First-principles data

With HSE06, we obtain for an oxygen vacancy (V_O) in the vicinity of the β-Ga2O3(-201)/amorphous SiO2 interface (1.3 Å into the amorphous SiO2 from interface 2, at a site bonded to 2 Si) (remark: one site in one model) a net spin moment (charge state 0) of 0.00 μB and a shortest distance across the vacancy, Si-Si (charge state 0) of 4.60 Å.
Calculations on O_i near the interfaces of the HfO2/SiO2/Si(001) stack (0.8 Å into the Si from interface 1, the upper (001) face of Si against SiO2, bonded to 2 Si at charge 0, bonded to 2 Si at charge -2) with HSE06 (remark: one site in one model; the defect moves or rebonds away from this site; its depth differs with its charge) yield a net spin moment (charge state -2) of 0.00 μB, a length of the O atom's shortest bond, to Si (charge state -2) of 1.584 Å and an intrinsic atomic orbital (IAO) charge of the O atom (charge state -2) of -0.92 e.
Calculations on near-interface Ge dangling bond (Ge_3 back-bonds) with added OH, Al2O3 on Ge(001) (0.3 Å into the Ge from interface 1, the upper (001) face of Ge against Al2O3) with HSE06 (remark: one site in one model; the passivant also bonds to other atoms) yield a net spin moment (charge state 0) of 0.00 μB.
Calculations on an Al vacancy near the interface of pseudomorphic Al0.5Ga0.5N on GaN(0001) (4.1 Å into the Al0.5Ga0.5N from interface 1, the Ga face, (0001), of GaN against Al0.5Ga0.5N, at a site bonded to 4 N) with HSE06 (remark: one site in one model) yield a net spin moment (charge state -2) of 1 μB, a shortest distance across the vacancy, N-N (charge state -2) of 3.52 Å and a largest Hirshfeld spin of one atom, on N (charge state -2) of 0.74 μB.
Calculations on a near-interface Si vacancy in SiO2/Si0.75Ge0.25(001) with the Si0.75Ge0.25 strained to match Si (7.8 Å into the Si0.75Ge0.25 from interface 1, at a site bonded to 1 Ge + 3 Si) with HSE06 (remark: one site in one model) yield a net spin moment (charge state +2) of 0.00 μB and a shortest distance across the vacancy, Si-Ge (charge state +2) of 2.92 Å.
With HSE06, we obtain for interstitial H near the interface of pseudomorphic In0.5Ga0.5As on InP(001) (8.9 Å into the In0.5Ga0.5As from interface 1, bonded to 1 As at charge +1, bonded to 1 Ga at charge -1) (remark: one site in one model) a net spin moment (charge state -1) of 0.00 μB, a length of the H atom's shortest bond, to Ga (charge state -1) of 1.645 Å and an intrinsic atomic orbital (IAO) charge of the H atom (charge state -1) of -0.18 e.
With HSE06, we obtain for a Ge dangling bond (backed by two Si and one Ge) with added OH near the interface of SiO2 on relaxed Si0.25Ge0.75(001) (0.9 Å into the Si0.25Ge0.75 from interface 1) (remark: one site in one model; the passivant also bonds to other atoms; its rebonding leaves an atom further out short of a bond) a net spin moment (charge state +1) of 1 μB and a largest Hirshfeld spin of one atom, on Ge (charge state +1) of 0.53 μB.
Calculations on a near-interface V_O at the 4H-SiC(1-100)/SiO2 interface (4.4 Å into the amorphous SiO2 from interface 1, at a site bonded to 2 Si) with HSE06 (remark: one site in one model) yield a net spin moment (charge state 0) of 0.00 μB and a shortest distance across the vacancy, Si-Si (charge state 0) of 2.44 Å.